First-principles data

Task: estimate the LDA result for a (110) slab of zinc selenide (approx. thickness 8 Å, O instead of the outermost Se).
Answer: VBM depth below vacuum 5.78 eV

Q: What does PBE give for a two-dimensional crystal of Sn3GeS4Se4 (remark: doubtful)?
A: The VBM depth below vacuum is 5.97 eV.

Task: estimate the optB88-vdW result for a (0001) slab of alumina (approx. thickness 9 Å, Ga instead of the outermost Al).
Answer: VBM depth below vacuum 6.70 eV

Q: What does PBE give for the (010) surface of Ca4PAsI2 (space group C2/m) (6.5 Å film)?
A: The VBM depth below vacuum is 3.53 eV.

Q: What does PBE give for a substitutional P impurity at the S site in a sheet of MoSSe (8.33% P-doped) (remark: doubtful)?
A: The VBM depth below vacuum is 5.55 eV.

Task: estimate the LDA result for the (010) facet of CaSrSi (space group Pnma, orthorhombic) (9.8 Å thick film).
Answer: VBM depth below vacuum 3.06 eV

Q: What does PBE0@PBE give for the (0001) surface of alpha-Ga2O3 (space group R-3c) (9.0 Å film)?
A: The VBM depth below vacuum is 8.63 eV.

Q: What does PBE give for the (100) facet of SnSi2 (space group I-4m2, tetragonal) (8.3 Å slab, dangling bonds saturated with H)?
A: The VBM depth below vacuum is 4.53 eV.

Task: estimate the PBEsol result for a two-dimensional crystal of In6Te3SeS2 (remark: doubtful).
Answer: VBM depth below vacuum 5.57 eV

Task: estimate the r2SCAN result for the (100) facet of tetragonal hafnium oxide (10.7 Å thick film).
Answer: VBM depth below vacuum 5.98 eV

Task: estimate the HSE06 result for a sheet of Bi3SbSe3Te3 (remark: doubtful).
Answer: VBM depth below vacuum 5.69 eV

Q: What does vdW-DF-C09 give for the (100) facet of indium oxide (space group Pbcn, orthorhombic) (8.0 Å thick film)?
A: The VBM depth below vacuum is 5.91 eV.
In experiments on In2O3 (Ia-3), the ionisation energy is 8.15 eV.

Q: What does PBE+D3(BJ) give for a (100) film of Mg2Ge3O8 (about 10 Å thick (on the ordered crystal's own axes), with Sn for the outermost Mg)?
A: The VBM depth below vacuum is 6.06 eV.

Q: What does revPBE give for the (010) facet of InAl5As6 (space group Cm, monoclinic) (18.3 Å thick film)?
A: The VBM depth below vacuum is 5.07 eV.

Q: What does r2SCAN give for the (110) facet of cubic boron nitride (16.7 Å thick film)?
A: The VBM depth below vacuum is 6.95 eV.

Task: estimate the HSE06@PBE result for the (001) surface of CsGaS2-mC16 (space group C2/c) (13.8 Å film).
Answer: VBM depth below vacuum 6.00 eV

Task: estimate the r2SCAN+D3(BJ) result for a sheet of WMoS2Se2 (space group Pm) (2 layers) (remark: doubtful).
Answer: VBM depth below vacuum 5.94 eV

Task: estimate the LDA result for a sheet of Al8Te4Se3S (remark: doubtful).
Answer: VBM depth below vacuum 5.29 eV

Task: estimate the PBE result for the (100) surface of PbSnSe2 (space group P4/nmm) (4.3 Å film).
Answer: VBM depth below vacuum 4.73 eV

Task: estimate the PBE result for the (11-20) facet of Al2CS (space group R3m, rhombohedral) (10.4 Å thick film).
Answer: VBM depth below vacuum 4.77 eV

Q: What does HSE06@PBE give for the (001) facet of β-platinum(II) iodide (space group P2_1/c, monoclinic) (10.2 Å thick film)?
A: The VBM depth below vacuum is 6.31 eV.

Task: estimate the PBE result for the (100) facet of zinc oxide (space group P4_2/mnm, tetragonal) (11.0 Å thick film).
Answer: VBM depth below vacuum 5.64 eV
Experiment gives ZnO (P63mc) an ionisation energy of 7.3 eV (n-type, photoelectric emission).

Task: estimate the HSE06@PBE result for the (11-20) facet of thallium arsenic selenide (space group R3m, rhombohedral) (9.8 Å thick film).
Answer: VBM depth below vacuum 4.99 eV

Q: What does LDA give for a two-dimensional crystal of zirconium disulfide?
A: The VBM depth below vacuum is 6.63 eV.